Formula	Symmetry	Case	Theory	Average DOS within approximately ±0.2 eV of the Fermi level [states/eV per atom]	Mean Fermi velocity ⟨v<sub>F</sub>⟩ [10⁵ m/s]
ZrZnAl2	P4/mmm	at 1.5 GPa	PBEsol	0.241	8.390
AlTaPt<sub>2</sub>	Pmm2	in the unit cell of MgTaPt<sub>2</sub>	r2SCAN-L	0.483	4.470